{"compound": "Ag₆BaSr₂", "space_group": "P6/mmm", "method": "PBEsol", "formation energy from the elements [eV per atom]": -0.24}
{"compound": "BSe", "space_group": "R3m", "method": "r2SCAN", "remark": "doubtful: it includes the strain energy of another functional's geometry", "formation energy from the elements [eV per atom]": -0.20}
{"compound": "Ag₂Al₂STe₃", "space_group": "C2", "method": "r2SCAN", "formation energy from the elements [eV per atom]": -0.54}
{"compound": "Au₃Pt₄Zn", "space_group": "Fmm2", "method": "SG4", "formation energy from the elements [eV per atom]": -0.08}
{"compound": "CdSe₅Sn₄", "space_group": "I4/m", "method": "LDA", "remark": "doubtful: it includes the strain energy of another functional's geometry", "formation energy from the elements [eV per atom]": -0.41}
{"compound": "RuTa₃", "space_group": "Fm-3m", "method": "PBEsol", "formation energy from the elements [eV per atom]": -0.21}
{"compound": "Mo₃NbS₈", "space_group": "Cm", "system": "two-dimensional crystal, 1-layer-thick film", "method": "r2SCAN", "remark": "doubtful: it includes the strain energy of another functional's geometry", "formation energy from the elements [eV per atom]": -1.04}
{"compound": "Ga₅IrSc₃", "space_group": "P-62m", "method": "r2SCAN", "formation energy from the elements [eV per atom]": -0.82}
{"compound": "In₃Sc₂Sr", "space_group": "P4/mmm", "method": "GAM", "remark": "doubtful: it includes the strain energy of another functional's geometry", "formation energy from the elements [eV per atom]": -0.28}
{"compound": "BaCuO₃Sr", "space_group": "C2/c", "method": "TM", "remark": "doubtful: it includes the strain energy of another functional's geometry", "formation energy from the elements [eV per atom]": -2.11}
{"compound": "Ge₄SiSn", "space_group": "Cm", "method": "r2SCAN", "formation energy from the elements [eV per atom]": 0.05}
{"compound": "Ta4N5", "space_group": "I4/m", "method": "PET-MAD-S 1.6 (machine-learned potential)", "formation energy from the elements [eV per atom]": -1.28}